{"formula": "Sn₂Na₅", "sg": "R-3m, #166", "xc": "r2SCAN meta-GGA", "imaginary part of the interband dielectric function at 0.5 eV": 10, "imaginary part of the interband dielectric function at 0.75 eV": 10, "imaginary part of the interband dielectric function at 1 eV": 10, "imaginary part of the interband dielectric function at 1.25 eV": 13, "imaginary part of the interband dielectric function at 1.5 eV": 9.2, "imaginary part of the interband dielectric function at 2 eV": 18}
{"formula": "La₄Sb₂PS", "sg": "P2/m, #10", "xc": "r2SCAN+rVV10", "imaginary part of the interband dielectric function at 3 eV": 9.1, "imaginary part of the interband dielectric function at 5 eV": 7.5}
{"formula": "RuHfSc", "sg": "Amm2, #38", "xc": "r2SCAN meta-GGA", "imaginary part of the interband dielectric function at 0.5 eV": 33, "imaginary part of the interband dielectric function at 0.75 eV": 28, "imaginary part of the interband dielectric function at 1 eV": 26, "imaginary part of the interband dielectric function at 1.25 eV": 22, "imaginary part of the interband dielectric function at 1.5 eV": 26, "imaginary part of the interband dielectric function at 2 eV": 22}
{"formula": "GaRhCa", "sg": "Pnma, #62", "xc": "r2SCAN meta-GGA", "imaginary part of the interband dielectric function at 0.5 eV": 59, "imaginary part of the interband dielectric function at 0.75 eV": 40, "imaginary part of the interband dielectric function at 1 eV": 29, "imaginary part of the interband dielectric function at 1.25 eV": 24, "imaginary part of the interband dielectric function at 1.5 eV": 22, "imaginary part of the interband dielectric function at 2 eV": 18}
{"formula": "Pt₃Ca₃Ge", "sg": "C2/m, #12", "xc": "r2SCAN meta-GGA", "imaginary part of the interband dielectric function at 0.5 eV": 54, "imaginary part of the interband dielectric function at 0.75 eV": 42, "imaginary part of the interband dielectric function at 1 eV": 32, "imaginary part of the interband dielectric function at 1.25 eV": 21, "imaginary part of the interband dielectric function at 1.5 eV": 20, "imaginary part of the interband dielectric function at 2 eV": 13}
{"formula": "Rh", "sg": "Cmcm", "xc": "r2SCAN meta-GGA", "imaginary part of the interband dielectric function at 3 eV": 18, "imaginary part of the interband dielectric function at 5 eV": 5.0}
{"formula": "AlInCu₂Ni₂Ti₂", "sg": "P-4m2, #115", "xc": "r2SCAN meta-GGA", "imaginary part of the interband dielectric function at 3 eV": 14, "imaginary part of the interband dielectric function at 5 eV": 11}
{"formula": "Sc2ZrAg6", "sg": "C2/m", "xc": "r2SCAN meta-GGA", "imaginary part of the interband dielectric function at 3 eV": 9.9, "imaginary part of the interband dielectric function at 5 eV": 8.1}
{"formula": "Y2Rh2Ir3B4", "sg": "Fmmm", "xc": "r2SCAN meta-GGA", "imaginary part of the interband dielectric function at 0.5 eV": 24, "imaginary part of the interband dielectric function at 0.75 eV": 14, "imaginary part of the interband dielectric function at 1 eV": 17, "imaginary part of the interband dielectric function at 1.25 eV": 28, "imaginary part of the interband dielectric function at 1.5 eV": 24, "imaginary part of the interband dielectric function at 2 eV": 23}
{"formula": "Ga₂Ru₃Ge", "sg": "Cmmm, #65", "xc": "r2SCAN meta-GGA", "imaginary part of the interband dielectric function at 0.5 eV": 36, "imaginary part of the interband dielectric function at 0.75 eV": 11, "imaginary part of the interband dielectric function at 1 eV": 4.9, "imaginary part of the interband dielectric function at 1.25 eV": 2.9, "imaginary part of the interband dielectric function at 1.5 eV": 2.7, "imaginary part of the interband dielectric function at 2 eV": 6.9}
{"formula": "ZnAg₃Sr", "sg": "P6₃/mmc, #194", "xc": "r2SCAN meta-GGA", "imaginary part of the interband dielectric function at 0.5 eV": 61, "imaginary part of the interband dielectric function at 0.75 eV": 50, "imaginary part of the interband dielectric function at 1 eV": 33, "imaginary part of the interband dielectric function at 1.25 eV": 27, "imaginary part of the interband dielectric function at 1.5 eV": 23, "imaginary part of the interband dielectric function at 2 eV": 10}
{"formula": "ReCaN₂", "sg": "P4/mmm, #123", "xc": "r2SCAN meta-GGA", "imaginary part of the interband dielectric function at 3 eV": 8.9, "imaginary part of the interband dielectric function at 5 eV": 2.9}
{"formula": "W₂Y₂Ge₂C", "sg": "C2/m, #12", "xc": "r2SCAN meta-GGA", "imaginary part of the interband dielectric function at 3 eV": 14, "imaginary part of the interband dielectric function at 5 eV": 10}
{"formula": "PdCu3Au3", "sg": "R-3", "xc": "r2SCAN meta-GGA", "imaginary part of the interband dielectric function at 3 eV": 8.9, "imaginary part of the interband dielectric function at 5 eV": 5.0}
{"formula": "Sn₂Ni₃Ti₂", "sg": "R3m, #160", "xc": "r2SCAN meta-GGA", "imaginary part of the interband dielectric function at 0.5 eV": 40, "imaginary part of the interband dielectric function at 0.75 eV": 32, "imaginary part of the interband dielectric function at 1 eV": 20, "imaginary part of the interband dielectric function at 1.25 eV": 18, "imaginary part of the interband dielectric function at 1.5 eV": 24, "imaginary part of the interband dielectric function at 2 eV": 15}
{"formula": "Ba₂Pd₄GeBi₃", "sg": "P-4m2, #115", "xc": "r2SCAN+rVV10", "imaginary part of the interband dielectric function at 0.5 eV": 69, "imaginary part of the interband dielectric function at 0.75 eV": 36, "imaginary part of the interband dielectric function at 1 eV": 25, "imaginary part of the interband dielectric function at 1.25 eV": 21, "imaginary part of the interband dielectric function at 1.5 eV": 14, "imaginary part of the interband dielectric function at 2 eV": 7.4}
{"formula": "Y4Cu3In", "sg": "R-3m", "xc": "r2SCAN meta-GGA", "imaginary part of the interband dielectric function at 3 eV": 11, "imaginary part of the interband dielectric function at 5 eV": 7.2}
{"formula": "SnIn₆Mg₂", "sg": "P-1, #2", "xc": "r2SCAN meta-GGA", "imaginary part of the interband dielectric function at 3 eV": 7.4, "imaginary part of the interband dielectric function at 5 eV": 1.5}
{"formula": "GaYLa₂N", "sg": "P4/mmm, #123", "xc": "r2SCAN meta-GGA", "imaginary part of the interband dielectric function at 0.5 eV": 4.6, "imaginary part of the interband dielectric function at 0.75 eV": 11, "imaginary part of the interband dielectric function at 1 eV": 23, "imaginary part of the interband dielectric function at 1.25 eV": 27, "imaginary part of the interband dielectric function at 1.5 eV": 37, "imaginary part of the interband dielectric function at 2 eV": 17}
{"formula": "IrRh₃Y₂Si₄", "sg": "P-4m2, #115", "xc": "r2SCAN meta-GGA", "imaginary part of the interband dielectric function at 3 eV": 9.7, "imaginary part of the interband dielectric function at 5 eV": 7.6}
{"formula": "La3Ag9Al2", "sg": "Immm", "xc": "r2SCAN meta-GGA", "imaginary part of the interband dielectric function at 0.5 eV": 85, "imaginary part of the interband dielectric function at 0.75 eV": 68, "imaginary part of the interband dielectric function at 1 eV": 49, "imaginary part of the interband dielectric function at 1.25 eV": 33, "imaginary part of the interband dielectric function at 1.5 eV": 23, "imaginary part of the interband dielectric function at 2 eV": 15}
{"formula": "AgY₄S₂", "sg": "Cmcm, #63", "xc": "r2SCAN meta-GGA", "imaginary part of the interband dielectric function at 0.5 eV": 48, "imaginary part of the interband dielectric function at 0.75 eV": 29, "imaginary part of the interband dielectric function at 1 eV": 28, "imaginary part of the interband dielectric function at 1.25 eV": 20, "imaginary part of the interband dielectric function at 1.5 eV": 15, "imaginary part of the interband dielectric function at 2 eV": 8.0}
{"formula": "IrRh₂CoO₈", "sg": "P2/m, #10", "xc": "r2SCAN+U", "imaginary part of the interband dielectric function at 0.5 eV": 33, "imaginary part of the interband dielectric function at 0.75 eV": 24, "imaginary part of the interband dielectric function at 1 eV": 19, "imaginary part of the interband dielectric function at 1.25 eV": 7.7, "imaginary part of the interband dielectric function at 1.5 eV": 6.5, "imaginary part of the interband dielectric function at 2 eV": 4.4}
{"formula": "SnIn₂Zn", "sg": "P4/mmm, #123", "xc": "r2SCAN meta-GGA", "imaginary part of the interband dielectric function at 3 eV": 5.4, "imaginary part of the interband dielectric function at 5 eV": 1.1}
{"formula": "Au₂ZnGeTe₄", "sg": "I-42m, #121", "xc": "r2SCAN+rVV10", "imaginary part of the interband dielectric function at 0.5 eV": 17, "imaginary part of the interband dielectric function at 0.75 eV": 12, "imaginary part of the interband dielectric function at 1 eV": 11, "imaginary part of the interband dielectric function at 1.25 eV": 9.3, "imaginary part of the interband dielectric function at 1.5 eV": 6.1, "imaginary part of the interband dielectric function at 2 eV": 5.0}
{"formula": "CuY₅S₄", "sg": "C2/m, #12", "xc": "r2SCAN meta-GGA", "imaginary part of the interband dielectric function at 3 eV": 3.5, "imaginary part of the interband dielectric function at 5 eV": 4.7}
{"formula": "SmRh3Si2", "sg": "P6/mmm", "xc": "r2SCAN meta-GGA", "imaginary part of the interband dielectric function at 3 eV": 11, "imaginary part of the interband dielectric function at 5 eV": 6.6}
{"formula": "MoTi₄Se₄", "sg": "I4/m, #87", "xc": "r2SCAN meta-GGA", "imaginary part of the interband dielectric function at 0.5 eV": 56, "imaginary part of the interband dielectric function at 0.75 eV": 38, "imaginary part of the interband dielectric function at 1 eV": 31, "imaginary part of the interband dielectric function at 1.25 eV": 25, "imaginary part of the interband dielectric function at 1.5 eV": 22, "imaginary part of the interband dielectric function at 2 eV": 19}
{"formula": "Sr2Au3Al4Sn", "sg": "P-4m2", "xc": "r2SCAN meta-GGA", "imaginary part of the interband dielectric function at 0.5 eV": 75, "imaginary part of the interband dielectric function at 0.75 eV": 43, "imaginary part of the interband dielectric function at 1 eV": 29, "imaginary part of the interband dielectric function at 1.25 eV": 21, "imaginary part of the interband dielectric function at 1.5 eV": 16, "imaginary part of the interband dielectric function at 2 eV": 15}
{"formula": "Sr2IrCu3Ga4", "sg": "P-4m2", "xc": "r2SCAN meta-GGA", "imaginary part of the interband dielectric function at 0.5 eV": 78, "imaginary part of the interband dielectric function at 0.75 eV": 56, "imaginary part of the interband dielectric function at 1 eV": 39, "imaginary part of the interband dielectric function at 1.25 eV": 31, "imaginary part of the interband dielectric function at 1.5 eV": 24, "imaginary part of the interband dielectric function at 2 eV": 12}
{"formula": "Zn₃Au₄Y₂", "sg": "Cmce, #64", "xc": "r2SCAN meta-GGA", "imaginary part of the interband dielectric function at 0.5 eV": 102, "imaginary part of the interband dielectric function at 0.75 eV": 73, "imaginary part of the interband dielectric function at 1 eV": 47, "imaginary part of the interband dielectric function at 1.25 eV": 32, "imaginary part of the interband dielectric function at 1.5 eV": 26, "imaginary part of the interband dielectric function at 2 eV": 17}
{"formula": "RhTiGe", "sg": "P-62m, #189", "xc": "r2SCAN meta-GGA", "imaginary part of the interband dielectric function at 0.5 eV": 43, "imaginary part of the interband dielectric function at 0.75 eV": 34, "imaginary part of the interband dielectric function at 1 eV": 33, "imaginary part of the interband dielectric function at 1.25 eV": 30, "imaginary part of the interband dielectric function at 1.5 eV": 28, "imaginary part of the interband dielectric function at 2 eV": 22}